Simulation summary

Compound	Symmetry	System	Method	Result
CrPt6In	P4/mmm, tetragonal	-	r²SCAN	density of electronic states g(E) within roughly 0.4 eV on either side of the Fermi level 0.884 states/eV per atom; degree of spin polarisation around E_F 38.16 %; maximum site-projected spin moment 3.098 μB
CaPdCd	Pnma, orthorhombic	-	r²SCAN	density of electronic states g(E) within roughly 0.4 eV on either side of the Fermi level 0.402 states/eV per atom
Sc6P3As2Sb	P-1, triclinic	-	PBEsol	density of electronic states g(E) within roughly 0.4 eV on either side of the Fermi level 0.189 states/eV per atom
CaMgAgGa	F-43m	-	HSE06	density of electronic states g(E) within roughly 0.4 eV on either side of the Fermi level 0.380 states/eV per atom
Ag2CuSiS4	I-4, tetragonal	Sb_Cu, 1 in 4	HSE06	density of electronic states g(E) within roughly 0.4 eV on either side of the Fermi level 0.052 states/eV per atom
CrIr2Zn	P4/mmm	neutral Cr vacancy, 32-atom cell	r²SCAN	density of electronic states g(E) within roughly 0.4 eV on either side of the Fermi level 0.725 states/eV per atom
Rh5Si3	Pbam, orthorhombic	-	SCAN	density of electronic states g(E) within roughly 0.4 eV on either side of the Fermi level 0.448 states/eV per atom
Ca2Ni3ZnSi4	P-4m2, tetragonal	neutral V_Si (site 1 of 3), 30-atom cell	HSE06	density of electronic states g(E) within roughly 0.4 eV on either side of the Fermi level 0.364 states/eV per atom
TiSbSe4	-	neutral V_Sb in a sheet, 36-atom cell	r²SCAN	density of electronic states g(E) within roughly 0.4 eV on either side of the Fermi level 0.208 states/eV per atom
LaAg6Al2	P4/mmm	neutral La vacancy, 36-atom cell	SCAN	density of electronic states g(E) within roughly 0.4 eV on either side of the Fermi level 0.401 states/eV per atom
Ba3Cu6Si2Ge	C2/m	-	HSE06	density of electronic states g(E) within roughly 0.4 eV on either side of the Fermi level 0.306 states/eV per atom; enthalpy of mixing ΔH_mix from the R-3m end members BaCu2Si and BaCu2Ge 0.772 meV atom⁻¹
VCo3Si5	I-4m2	Pt substituting for Co (next to 8 Si), 1 in 12	r2SCAN+rVV10	density of electronic states g(E) within roughly 0.4 eV on either side of the Fermi level 0.297 states/eV per atom